DFT results

According to PET-OMAD-S (machine-learned potential), ZrNbSn$_4$S$_6$Se$_6$ (P3m1) (remark: doubtful: it includes the strain energy of another functional's geometry) has a mixing energy relative to NbSn$_2$S$_3$Se$_3$ and ZrSn$_2$S$_3$Se$_3$ in the P3m1 structure of 2.583 meV atom⁻¹.
At the PBE level, Te substituting for Cl (site 2 of 3) in Li6Cl5Br (P2/m) (1 in 10) (remark: doubtful: it includes the strain energy of another functional's geometry) shows an energy of substitution of 3.91 eV.
According to LDA, the (010) surface of MgSc2GeO6 (P21/c) (10.6 Å film) (remark: doubtful: it includes the strain energy of another functional's geometry) has a surface energy σ of 1.82 J/m2.
At the HSE06+D3(BJ) level, the (11-20) surface of CdZnS2 (P3m1) (7.9 Å film) shows a calculated min. direct gap of 3.318 eV.